First-principles data

We ran r²SCAN on Al1 Nb1 [P6<sub>3</sub>/mmc] and found that its incompressibility is 149 GPa.

We ran revTPSS on Pt2 Rh1 Sc1 [P4/mmm] and found that its ΔH<sub>f</sub> is -0.90 eV/atom.

We ran PBEsol on Br1 F2 Na3 [P-3m1] and found that its ΔH<sub>f</sub> is -2.27 eV/atom.

We ran PBEsol on W3TiC4 [P-6m2] and found that its cell volume per atom is 10.3 Å^3/atom.